Computed values

- ordered TiS0.5Se0.5Te (space group P3m1, trigonal), -3.6% biaxial (0001) strain at constant perpendicular cell length: LDA N(E) within ~0.2 eV of EF 0.510 states/eV per atom, strain energy per atom 25.35 meV atom⁻¹, average in-plane stress (tensile positive) -5.450 GPa
- ordered Ge0.5Si5.5C (space group R3m, rhombohedral), -2.4% uniaxial strain parallel to [0001]: optB88-vdW calculated VBM–CBM gap 0.0 eV
- intermetallic TaIrRhNi (space group Pmmm, orthorhombic): PBEsol νH 0.284, longitudinal sound speed in the polycrystalline material 5.505 km/s, polycrystalline shear wave velocity 3.025 km/s, Debye temperature from elastic constants 419.5 K
- ordered Ti0.75Zr0.25C (space group P-6m2, hexagonal): rVV10 ΔHf -0.7 eV per atom
- intermetallic ZrCdIn2 (space group P4/mmm, tetragonal): PBEsol ΔHf -0.3 eV per atom
- intermetallic PdIn3Zn4 (space group P4/mmm, tetragonal): PET-OMAD-S (machine-learned potential) (remark: doubtful: it relaxed to a cell whose proportions differ from the given one's by over 8%) mean atomic volume 18 Å³ per atom
- Mn2CoAl (space group F-43m): r2SCAN (remark: doubtful: the run may have ended in a false, metastable or unconverged electronic or spin state) lowest ω_opt(Γ) (< 0 if imaginary) 169.8 cm⁻¹
- Ta3V3CN2 (space group P3m1, trigonal): r²SCAN+SOC mean atomic volume 12 Å³ per atom
- Rh2CuSi (rhodium copper silicide) (space group Fm-3m, cubic): HSE06 (remark: without LO-TO splitting) top zone-centre optical mode 261 cm⁻¹
- LiCd2AlO4 (lithium cadmium aluminum oxide) (space group I-42m, tetragonal): AM05 (remark: doubtful) harmonic mean of the directional hole effective masses 3.190 m_e
- La3YO (space group Pm-3m), at 1.5 GPa: r²SCAN+SOC N(E) within ~0.2 eV of EF 0.771 states/eV per atom
- intermetallic TaRhCo (space group P6_3/mmc, hexagonal): PET-OMat-S (machine-learned potential) ΔHf -0.4 eV per atom
- ordered Ca4Sn0.5Ge0.5P (space group I4/mmm, tetragonal), at 3 GPa: r2SCAN calculated VBM–CBM gap 0.0 eV
- intermetallic RhCu2 (space group Fd-3m, cubic): AM05 total magnetic moment per atom 0.2 μ_B/atom
- MgBeGe2P4 (space group I-4, tetragonal): SCAN0 calculated VBM–CBM gap 2.8 eV
- Sc2InAl3N6 (scandium indium aluminum nitride) (space group P3m1, trigonal): PBEsol incompressibility 226 GPa